Ag<sub>2</sub>InGaO<sub>4</sub>(11-1) (#10) | DFT (r2SCAN) | VBM depth below vacuum: 5.42 eV
Cu<sub>3</sub>MgV<sub>4</sub>O<sub>14</sub> (#1) | Boltzmann equation in r²SCAN+U (remark: without scattering by spins) | ratio of κ<sub>ph</sub> along the most conductive direction to that along the least conductive (300 K, Boltzmann equation, r²SCAN+U): 1.83 | lattice thermal conductivity along the least conductive direction at room temperature (r2SCAN+U): 1.02 W/(m K) | average lattice thermal conductivity at room temperature from the Boltzmann transport equation with r2SCAN+U: 1.55 W/(m K)